Within DFT (LDA), h-BN (shear strain of +4.5% between the [1-100] and [0001] directions) is found to have an energy relative to the unstrained cell of 0.336 meV/atom and a shear stress of 0.267 GPa.